DFT results

We ran EV93 on a (101) slab of Cu2ZnBr4 [I-42m, #121] (14.9-Å-thick slab) and found that its electron affinity is 3.1 eV.